Q: What does WC give for monoclinic Cu2CdSiSe3Te (space group Cm) (remark: doubtful: the gap is so narrow that the bands may be inverted)?
A: The harmonic mean of the directional hole effective masses is 0.188 m0.

Task: estimate the PBEsol result for tetragonal MgCdZn2Te4 (space group I-42m).
Answer: harmonic mean of the directional hole effective masses 0.205 m0

Task: estimate the OFR2 result for tetragonal Ga3BP4 (space group P-4m2).
Answer: formation energy from the elements -0.31 eV/atom

Task: estimate the HSE06 result for hexagonal YZn5 (space group P6/mmm).
Answer: formation energy from the elements -0.31 eV/atom